At the HSE level, an O vacancy with added Se near the interface of amorphous SiO2 on amorphous InGaZnO4 (0.8 Å into the amorphous InGaZnO4 from interface 1) (remark: one site in one model; not checked against measurements) shows an energy gain on capture of a free Se atom (positive if bound) without change of the charge state +1 of 2.86 eV and an energy gain on capture of a free Se atom (positive if bound) without change of the charge state 0 of 3.76 eV.